First-principles data

Compound, System, Functional, Remark, Result
an isolated pair of neutral O and Rb atoms, "lowest electronic state found, head-on collision, by centre-of-mass energy", scalar-relativistic PBE0, not checked against measurements, distance of closest approach (at 1 eV) 1.567 Å; distance of closest approach (at 3 eV) 1.465 Å; distance of closest approach (at 10 eV) 1.273 Å; distance of closest approach (at 30 eV) 1.069 Å; distance of closest approach (at 100 eV) 0.846 Å; distance of closest approach (at 300 eV) 0.639 Å
pair of neutral Na and S atoms in vacuum, "b = 0 trajectory on the lowest electronic state found, as a function of relative translational energy", scalar-relativistic Hartree-Fock, not checked against measurements, distance of closest approach (at 1 eV) 1.857 Å; distance of closest approach (at 3 eV) 1.699 Å; distance of closest approach (at 10 eV) 1.429 Å; distance of closest approach (at 30 eV) 1.101 Å; distance of closest approach (at 100 eV) 0.802 Å; distance of closest approach (at 300 eV) 0.591 Å
pair of neutral Li and Ca atoms in vacuum, "b = 0 trajectory on the lowest electronic state found, as a function of relative translational energy", scalar-relativistic ωB97M-V, not checked against measurements, distance of closest approach (at 1 eV) 2.320 Å; distance of closest approach (at 3 eV) 1.780 Å; distance of closest approach (at 10 eV) 1.267 Å; distance of closest approach (at 30 eV) 0.959 Å; distance of closest approach (at 100 eV) 0.643 Å; distance of closest approach (at 300 eV) 0.4195 Å
pair of neutral Co and Nb atoms in vacuum, "b = 0 trajectory on the lowest electronic state found, as a function of relative translational energy", scalar-relativistic Hartree-Fock, not checked against measurements, distance of closest approach (at 3000 eV) 0.4176 Å
an isolated pair of neutral La and Hg atoms, "lowest electronic state found, head-on collision, by centre-of-mass energy", scalar-relativistic MP2, not checked against measurements, distance of closest approach (at 1000 eV) 0.785 Å; distance of closest approach (at 3000 eV) 0.578 Å
pair of neutral C and Rh atoms in vacuum, "b = 0 trajectory on the lowest electronic state found, as a function of relative translational energy", scalar-relativistic Hartree-Fock, not checked against measurements, distance of closest approach (at 1 eV) 1.350 Å; distance of closest approach (at 3 eV) 1.277 Å; distance of closest approach (at 10 eV) 1.144 Å; distance of closest approach (at 30 eV) 0.988 Å; distance of closest approach (at 100 eV) 0.796 Å; distance of closest approach (at 300 eV) 0.612 Å
pair of neutral Au and Bi atoms in vacuum, "b = 0 trajectory on the lowest electronic state found, as a function of relative translational energy", scalar-relativistic CCSD(T), "not checked against measurements; lacks spin-orbit coupling, which matters here", distance of closest approach (at 1 eV) 2.070 Å; distance of closest approach (at 3 eV) 1.980 Å; distance of closest approach (at 10 eV) 1.808 Å; distance of closest approach (at 30 eV) 1.594 Å; distance of closest approach (at 100 eV) 1.329 Å
an isolated pair of neutral Ni and Sn atoms, "lowest electronic state found, head-on collision, by centre-of-mass energy", scalar-relativistic ωB97M-V, not checked against measurements, distance of closest approach (at 1 eV) 1.857 Å; distance of closest approach (at 3 eV) 1.753 Å; distance of closest approach (at 10 eV) 1.574 Å; distance of closest approach (at 30 eV) 1.355 Å; distance of closest approach (at 100 eV) 1.097 Å; distance of closest approach (at 300 eV) 0.859 Å
an isolated pair of neutral Ge and Pd atoms, "lowest electronic state found, head-on collision, by centre-of-mass energy", scalar-relativistic ωB97M-V, not checked against measurements, distance of closest approach (at 1000 eV) 0.627 Å; distance of closest approach (at 3000 eV) 0.4541 Å
an isolated pair of neutral S and Re atoms, "lowest electronic state found, head-on collision, by centre-of-mass energy", scalar-relativistic r²SCAN, "not checked against measurements; lacks spin-orbit coupling, which matters here", distance of closest approach (at 1 eV) 1.651 Å; distance of closest approach (at 3 eV) 1.595 Å; distance of closest approach (at 10 eV) 1.471 Å; distance of closest approach (at 30 eV) 1.293 Å; distance of closest approach (at 100 eV) 1.046 Å
an isolated pair of neutral Cu and Sr atoms, "lowest electronic state found, head-on collision, by centre-of-mass energy", scalar-relativistic r²SCAN, not checked against measurements, distance of closest approach (at 1000 eV) 0.599 Å; distance of closest approach (at 3000 eV) 0.4168 Å
pair of neutral Y and Zr atoms in vacuum, "b = 0 trajectory on the lowest electronic state found, as a function of relative translational energy", scalar-relativistic CCSD(T), not checked against measurements, distance of closest approach (at 1 eV) 1.970 Å; distance of closest approach (at 3 eV) 1.861 Å; distance of closest approach (at 10 eV) 1.672 Å; distance of closest approach (at 30 eV) 1.447 Å; distance of closest approach (at 100 eV) 1.166 Å; distance of closest approach (at 300 eV) 0.911 Å
an isolated pair of neutral He and Ca atoms, "lowest electronic state found, head-on collision, by centre-of-mass energy", scalar-relativistic Hartree-Fock, not checked against measurements, distance of closest approach (at 1 eV) 1.960 Å; distance of closest approach (at 3 eV) 1.537 Å; distance of closest approach (at 10 eV) 1.191 Å; distance of closest approach (at 30 eV) 0.871 Å; distance of closest approach (at 100 eV) 0.560 Å; distance of closest approach (at 300 eV) 0.3678 Å
pair of neutral Be and Cd atoms in vacuum, "b = 0 trajectory on the lowest electronic state found, as a function of relative translational energy", scalar-relativistic r²SCAN, not checked against measurements, distance of closest approach (at 1 eV) 1.993 Å; distance of closest approach (at 3 eV) 1.713 Å; distance of closest approach (at 10 eV) 1.359 Å; distance of closest approach (at 30 eV) 1.062 Å; distance of closest approach (at 100 eV) 0.791 Å; distance of closest approach (at 300 eV) 0.568 Å
pair of neutral Cl and Tl atoms in vacuum, "b = 0 trajectory on the lowest electronic state found, as a function of relative translational energy", scalar-relativistic CCSD(T), "not checked against measurements; lacks spin-orbit coupling, which matters here", distance of closest approach (at 1 eV) 1.836 Å; distance of closest approach (at 3 eV) 1.766 Å; distance of closest approach (at 10 eV) 1.611 Å; distance of closest approach (at 30 eV) 1.392 Å; distance of closest approach (at 100 eV) 1.107 Å
pair of neutral I and Ta atoms in vacuum, "b = 0 trajectory on the lowest electronic state found, as a function of relative translational energy", scalar-relativistic Hartree-Fock, "not checked against measurements; lacks spin-orbit coupling, which matters here", distance of closest approach (at 1 eV) 2.138 Å; distance of closest approach (at 3 eV) 2.043 Å; distance of closest approach (at 10 eV) 1.848 Å; distance of closest approach (at 30 eV) 1.598 Å; distance of closest approach (at 100 eV) 1.287 Å; distance of closest approach (at 300 eV) 1.009 Å